crystal & space group & case & theory & mean linear-response U [eV] & average intersite interaction V with the ligands from linear-response theory [eV] & d-orbital contribution to the valence band maximum from PBEsol+U+V [%] \\
\hline
FeMnO₆Y₂ & P2₁/c, no. 14 & element: Mn & PBEsol+U+V & 7.12 & 1.09 & 22 \\
orthorhombic LiMnO₂ & - & element: Mn & PBEsol+U+V & 6.46 & 0.89 & 21 \\
F₃Fe & R32, no. 155 & element: Fe & PBEsol+U+V & 5.87 & 1.34 & 12 \\
Cl₄MgMn & Fdd2, no. 43 & element: Mn & PBEsol+U+V & 5.36 & 0.14 & 12 \\
CrO₆Pb₂W & I4mm, no. 107 & element: W & PBEsol+U+V & 3.91 & 0.90 & 51 \\
V2O5 & Cc & element: V & PBEsol+U+V & 7.13 & 1.69 & 2 \\
F₆Li₂MnV & R3, no. 146 & element: V & PBEsol+U+V & 5.88 & 1.32 & 85 \\
O3-CrLiO₂ & - & element: Cr & PBEsol+U+V & 6.19 & 0.93 & 23 \\
As₂CrO₇ & P1, no. 1 & element: Cr & PBEsol+U+V & 7.54 & 1.45 & 3 \\
NaLiMnO2 & P-4m2 & element: Mn & PBEsol+U+V & 6.31 & 1.02 & 31 \\
CuLa₂O₆Rh & R3̄, no. 148 & element: Cu & PBEsol+U+V & 9.56 & 1.07 & 18 \\
FeO₆Pb₂W & P2₁/c, no. 14 & element: Fe & PBEsol+U+V & 7.85 & 1.04 & 22 \\
colquiriite-type CaCrF₆Li & - & element: Cr & PBEsol+U+V & 5.76 & 2.07 & 54 \\
AsCrO₄ & I4₁md, no. 109 & element: Cr & PBEsol+U+V & 6.73 & 1.17 & 13 \\
C₂CrO₇Rb₃ & Cmmm, no. 65 & element: Cr & PBEsol+U+V & 6.58 & 1.13 & 13 \\
CrGe₂O₆ & Amm2, no. 38 & element: Cr & PBEsol+U+V & 7.58 & 1.39 & 1 \\